Computed values

* LiAsSe2 (010) in Cc, monoclinic, 10.8 Å thin film: r²SCAN+D3(BJ) ionization potential (IP) 5.36 eV
* InGaSe2 in Pm, monoclinic, nanosheet, 2 monolayers: PBE+D3(BJ) ionization potential (IP) 5.55 eV
* BAs in Fmm2, orthorhombic, nanosheet, 3 monolayers: hybrid DFT (HSE06) ionization potential (IP) 4.94 eV
* AlN (001) in Fm-3m, cubic, 8.1 Å thin film: DFT (PBE) ionization potential (IP) 4.85 eV; vs experimental value: AlN (P63mc): ionisation energy 9.5 eV (air-exposed epitaxial film, unchanged after sputter and anneal, synchrotron ARUPS)
* CdSnPAs in R3m, (11-20) surface, 4.2 Å film: DFT (PBEsol) ionization potential (IP) 5.41 eV
* WMoSe4 in Pmma, sheet, 2 layers: optB88-vdW ionization potential (IP) 5.19 eV
* HfSe2, neutral selenium vacancy (V_Se) in a sheet, calculated in a cell of 36 atoms: hybrid DFT (HSE06) ionization potential (IP) 4.73 eV
* Al3In2GaSe6, nanosheet: DFT (PBEsol) (remark: doubtful) ionization potential (IP) 5.86 eV